First-principles data

Q: What does r²SCAN give for Cd3Be2Se4Te (Imm2)?
A: The hole mass (harmonic mean over directions) is 0.557 m_e, the shear modulus (Hill average) is 22.87 GPa, the Young's modulus (Hill average) is 59.90 GPa, the Poisson's ratio (Hill average) is 0.309 and the longitudinal speed of sound in a polycrystal is 3.913 km/s.

Task: estimate the PBEsol result for KNbS$_{3}$ (Amm2) (-3.6% uniaxial strain along [001], other dimensions held).
Answer: calculated band gap 0.00 eV